Computed values

Calculations on MgMn3CoNi3 (P4/nmm) with r2SCAN meta-GGA yield a largest site-resolved magnetic moment of 3.65 Bohr magnetons, a saturation magnetisation μ_0M_s of 1.65 T, a modulus of the electron spin polarization P(E_F) of 94 % and an E(lowest non-FM order) − E(FM) of 36 meV per magnetic atom.